Computed values

crystal, method, remark, result
P312 SrGeTeO6(11-22)/Pnma GeSe(100) interface, r2SCAN+rVV10, -, work of separation 0.822 J/m²; shortest distance across 1.78 Å; interface dipole 0.0540 eV
antimonene/SnS2 bilayer, HSE06 with r2SCAN's spin-orbit shift, "unreliable, as it has next to no gap", theoretical lower sheet's gap 2.46 eV; theoretical upper sheet's gap 1.47 eV
I4/mmm KrF2(101)/I-42m Zr3GeO8(001) interface, r2SCAN+rVV10, -, work of separation 1.19 J/m²; shortest distance across 1.98 Å; interface dipole 0.229 eV
I-42d MgGeAs2(100) with a P6_3/mmc Ti3SiC2(0001) overlayer, r2SCAN+rVV10 with HSE06 band edges, this method failed a lab check: a barrier's change between two metals on one substrate, electron barrier 0.783 eV; hole barrier 0.730 eV